DFT results

MgZn<sub>3</sub>S<sub>4</sub> (space group I-42m), Sb at the S position, 1/16 substitution by DFT (r2SCAN) -> calculated electronic gap between occupied and empty levels 0.000 eV